{"compound": "gaseous AlH2Cl⁺", "system": "doublet, cation of: chlorodihydridoaluminium", "method": "ωB97X-D3(BJ)", "shortest center-to-ligand Al-H distance [Å]": 1.549, "center-to-ligand d_max(Al–H) [Å]": 2.069, "R_Al–Cl [Å]": 2.011, "Cl-Al-H bond angle (min.) [deg]": 93, "widest angle at aluminum between Al–Cl and Al–H bonds [deg]": 164, "∠H–Al–H [deg]": 102}